Calculated properties

According to r2SCAN meta-GGA, orthorhombic Y2GaSe (Cmcm) has a mean atomic volume of 23.9 Å3/atom.

At the r²SCAN+U level, tetragonal CaInCr2O8 (I-4m2) shows a nearest-neighbour Cr–O distance of 1.65 Å, a nearest-neighbour In–O distance of 2.31 Å and a nearest-neighbour Ca–O distance of 2.32 Å.